Calculated properties

r2SCAN run on LaNi4Sn2 (No. 140) finished: net magnetic moment = 0.0 μB/atom